1. surface reaction cyclo[CCHCH₂CHCHCHCHCH](ads) → cyclo[CCCH₂CHCHCHCHCH](ads) + H(ads) on Cu(111): harmonic transition-state theory on r²SCAN+rVV10//rev-vdW-DF2 (remark: the same calculation in rev-vdW-DF2 missed its lab check on barriers) log10 of the forward rate constant in s⁻¹ (200 °C) 3.3, log10 of the forward rate constant in s⁻¹ (300 °C) 5.1, log10 of the forward rate constant in s⁻¹ (400 °C) 6.4, log10 of the backward rate constant in s⁻¹ (300 °C, per site at unit coverages) 5.5
2. Al–Cl bond cleavage (Al(CH₃CH(CH₂)CH₃)3Cl* → Al(CH₃CH(CH₂)CH₃)3* + Cl*) on the Al/Ir termination of IrAl(110): harmonic transition-state theory on rev-vdW-DF2 (remark: this method missed its lab check on barriers; a bond is so stretched that an adsorbate may be little more than its pieces; the barrier may be far too high, as the path may not begin at the reactant's lowest pose; only an estimate, as no saddle converged) log10 of the forward rate constant in s⁻¹ (200 °C) 5.6, log10 of the forward rate constant in s⁻¹ (300 °C) 6.7, log10 of the forward rate constant in s⁻¹ (400 °C) 7.4
3. elementary step Ti(N(CH₃)₂)Cl₂* → TiCl₂* + N(CH₃)₂* over γ-TiAl(110) with Al termination: harmonic transition-state theory on rev-vdW-DF2 (remark: this method missed its lab check on barriers) log10 of the forward rate constant in s⁻¹ (200 °C) 3.1, log10 of the forward rate constant in s⁻¹ (300 °C) 4.8, log10 of the forward rate constant in s⁻¹ (400 °C) 6.0, log10 of the backward rate constant in s⁻¹ (300 °C, per site at unit coverages) 7.5
4. surface reaction cyclo[C(CHCH)CHCHCHCHCH](ads) → cyclo[C(CHC)CHCHCHCHCH](ads) + H(ads) on Ru(10-15): harmonic transition-state theory on r²SCAN+rVV10//rev-vdW-DF2 (remark: the same calculation in rev-vdW-DF2 missed its lab check on barriers) log10 of the forward rate constant in s⁻¹ (200 °C) 10.4, log10 of the forward rate constant in s⁻¹ (300 °C) 11.0, log10 of the forward rate constant in s⁻¹ (400 °C) 11.4, log10 of the backward rate constant in s⁻¹ (300 °C, per site at unit coverages) 5.0
5. reaction Al(hfac)(CH3)* → Al(CH3)* + hfac* on Al-terminated θ-CuAl2(001), hfac: hexafluoroacetylacetonate: harmonic transition-state theory on RPBE//rev-vdW-DF2 (remark: the saddle has no imaginary mode on a rigid slab; the barrier may be too low, as DFT didn't follow the whole path) log10 of the forward rate constant in s⁻¹ (200 °C) -1.2, log10 of the forward rate constant in s⁻¹ (300 °C) 1.4, log10 of the forward rate constant in s⁻¹ (400 °C) 3.2
6. the reaction CH2NH2* → CH2NH* + H* on Al-terminated Al3Ti(110): harmonic transition-state theory on r²SCAN+rVV10//rev-vdW-DF2 (remark: the same calculation in rev-vdW-DF2 missed its lab check on barriers) log10 of the forward rate constant in s⁻¹ (200 °C) 3.0, log10 of the forward rate constant in s⁻¹ (300 °C) 4.7, log10 of the forward rate constant in s⁻¹ (400 °C) 5.9, log10 of the backward rate constant in s⁻¹ (300 °C, per site at unit coverages) 5.9
7. C₂H₂* → CHC* + H* on Rh(211): harmonic transition-state theory on optB88-vdW//rev-vdW-DF2 (remark: the same calculation in rev-vdW-DF2 missed its lab check on barriers) log10 of the forward rate constant in s⁻¹ (200 °C) 11.5, log10 of the forward rate constant in s⁻¹ (300 °C) 11.9, log10 of the forward rate constant in s⁻¹ (400 °C) 12.1, log10 of the backward rate constant in s⁻¹ (300 °C, per site at unit coverages) 7.3, log10 of the reaction probability per collision from the gas (300 °C) 0.0
8. reaction MoH2Cp2* → MoHCp2* + H* on Mo(110) precovered with 11.4 NH per nm², 1.75 nm² cell: harmonic transition-state theory on r²SCAN+rVV10//rev-vdW-DF2 (remark: the same calculation in rev-vdW-DF2 missed its lab check on clean surfaces' barriers; it may split as it lands; may be too fast, as any rise to the separated fragments isn't counted) log10 of the forward rate constant in s⁻¹ (200 °C) -5.3, log10 of the forward rate constant in s⁻¹ (300 °C) -2.2, log10 of the forward rate constant in s⁻¹ (400 °C) 0.1
9. *SiCl₂N(C(CH₃)(NCH₃))(CH₃) dissociation to *Me-amd + *SiCl₂ on the Si termination of RhSi(011) (MnP-type cell with b < a < c), Me-amd: N,N'-dimethylacetamidinate: harmonic transition-state theory on rev-vdW-DF2 (remark: this method missed its lab check on barriers) log10 of the forward rate constant in s⁻¹ (200 °C) 7.1, log10 of the forward rate constant in s⁻¹ (300 °C) 8.0, log10 of the forward rate constant in s⁻¹ (400 °C) 8.7, log10 of the backward rate constant in s⁻¹ (300 °C, per site at unit coverages) 6.6
10. Ta(CH₃)₃Cl* dissociation into Ta(CH₃)₂Cl* + CH₃* on the nitrogen-terminated (10-11) surface of ε-TaN: harmonic transition-state theory on RPBE//rev-vdW-DF2 log10 of the forward rate constant in s⁻¹ (200 °C) 5.6, log10 of the forward rate constant in s⁻¹ (300 °C) 6.9, log10 of the forward rate constant in s⁻¹ (400 °C) 7.8, log10 of the backward rate constant in s⁻¹ (300 °C, per site at unit coverages) 2.1
11. reaction Ir(C2H4)(acac)* → Ir(acac)* + C2H4* on Ir(111), acac: acetylacetonate: harmonic transition-state theory on RPBE//rev-vdW-DF2 (remark: the barrier may be too low, as DFT didn't follow the whole path) log10 of the forward rate constant in s⁻¹ (200 °C) 3.1, log10 of the forward rate constant in s⁻¹ (300 °C) 4.8, log10 of the forward rate constant in s⁻¹ (400 °C) 6.0, log10 of the backward rate constant in s⁻¹ (300 °C, per site at unit coverages) 5.9
12. reaction CoCp2* → Co(Cp)* + (Cp)* on Co(0001): harmonic transition-state theory on RPBE//rev-vdW-DF2 (remark: it probably has a faster way to split; the saddle is mainly another motion than the bond's breaking) log10 of the forward rate constant in s⁻¹ (200 °C) -3.0, log10 of the forward rate constant in s⁻¹ (300 °C) -0.4, log10 of the forward rate constant in s⁻¹ (400 °C) 1.5, log10 of the backward rate constant in s⁻¹ (300 °C, per site at unit coverages) -7.1, log10 of the reaction probability per collision from the gas (300 °C) -17.6